First-principles data

CoMnSrAs2 (I-4m2, tetragonal), +1.6% biaxial strain in the (001) plane, other dimensions held by RPBE (remark: doubtful) → near-Fermi-level density of states (DOS, window half-width ≈ 0.2 eV) 0.725 states/eV per atom, degree of spin polarisation around EF -26.46 %, largest local magnetic moment (spin contribution) 2.069 μB